First-principles data

Calculations on rhombohedral RbSr<sub>2</sub>AtO<sub>6</sub> (space group No. 148) with r²SCAN yield a size of the O NMR quadrupolar coupling C<sub>Q</sub> of 8.68 MHz and a highest-frequency O NQR line of 2.60 MHz.